DFT results

Tl2InWO3F3 (R3) by PET-OMat-S (machine-learned potential) -> V/N 20.1 Å^3/atom
(11-20) GdCuO2 surface (R-3m), film 3.6 angstroms in thickness by rigid-ion Morse (force field) -> surface energy γ 0.70 J/m^2
(001) Ta5WMo6 surface (Immm), film 6.8 angstroms in thickness by PBEsol -> E_vac − EF 4.72 eV
Y2PtSi3 (P6/mmm) by r2SCAN -> DOS within ~0.4 eV of EF 0.303 states/eV per atom
(110) YRhPdIn surface (F-43m), film 4.7 angstroms in thickness by HISS -> calculated energy gap 0.00 eV
CaO4Cl2, neutral vacancy on the O sublattice (VO) in a sheet, 28-atom host supercell by r2SCAN (remark: doubtful) -> electron affinity χ 1.71 eV
(10-11) Ca4S3 surface (R-3m), film 10.2 angstroms in thickness by HSE06 -> DOS within ~0.2 eV of EF 0.230 states/eV per atom
Ta3V4Sn (P4/mmm), neutral vacancy on the Ta sublattice (v_Ta) (site 3 of 3), 32-atom supercell, elemental reference states by SevenNet-l3i5 (machine-learned potential) -> defect formation enthalpy ΔHf 2.38 eV
Zr6In2N (Fm-3m), (111) surface, 15.4 Å film by PET-OMAD-S (machine-learned potential) -> surface energy γ 1.56 J/m^2
Pd4Mg3Al (Im-3m) by PBEsol -> V/N 15.1 Å^3/atom
CuAlI4 (I-4), Si substituting for Al, 1 in 5 by WC -> total magnetic moment per cell 1 μ_B, maximum local spin moment 0.258 μ_B
(100) Sc4CS3 surface (I4/mmm), film 10.1 angstroms in thickness by r2SCAN -> surface energy γ 0.66 J/m^2
CrAu12In3 (P4/mmm), neutral vacancy on the In sublattice (VIn) (site 1 of 2), 32-atom supercell, elemental reference states by r2SCAN+rVV10 (remark: doubtful: it includes the strain energy of another functional's geometry) -> defect formation enthalpy ΔHf 1.07 eV
Zr4PN2 (Cmcm), neutral He in an interstitial position (He_i), 28-atom host supercell by r2SCAN -> DOS within ~0.4 eV of EF 0.415 states/eV per atom
γ-GaSe (R3m), V substituting for Se (site 2 of 2), 1 in 14 by HLE16 -> total magnetic moment per cell 4.998 μ_B, maximum local spin moment 3.527 μ_B
(100) SnGe2 surface (I-4m2), slab thickness 6.3 Å, H-passivated by r2SCAN -> electron affinity χ 3.64 eV
Ta4NbW3Ir2 (Amm2) by MACE-MPA-0 (machine-learned potential) -> V/N 16.7 Å^3/atom
ScPtSn, (10-10)-oriented slab, ~8 Å thick, outermost Pt replaced by Cu by HSE06 -> calculated energy gap 0.00 eV
(10-10) CaNi2Ga surface (P63/mmc), film 10.6 angstroms in thickness by PBEsol -> surface energy γ 1.76 J/m^2
CdNiC2O6 (R-3), neutral C vacancy, 40-atom cell by r2SCAN -> average outward relaxation of the first-neighbor shell around the defect 0.167 angstrom, largest displacement of a host atom 0.407 angstrom
Co2Pt3Ni (P-3m1) by PET-OMat-S (machine-learned potential) -> elastic constant C44 69.91 GPa, Hill-averaged Poisson ratio 0.306, polycrystalline longitudinal sound velocity 4.566 km s⁻¹, speed of sound (shear waves, polycrystal) 2.412 km s⁻¹, Debye temperature derived from elastic moduli 337.0 K
CaAl2Se4 (I422) by PBEsol (remark: doubtful) -> harmonic mean of the directional hole effective masses 0.614 m_e
(010) Mg2Au3Cu surface (Cmmm), film 6.7 angstroms in thickness by r2SCAN -> surface energy γ 0.97 J/m^2
rock-salt gallium(III) nitride (Fm-3m), Sc dopant on a Ga site (ScGa), site fraction 1/16 by vdW-DF3-opt1 -> ΔE_sub -3.97 eV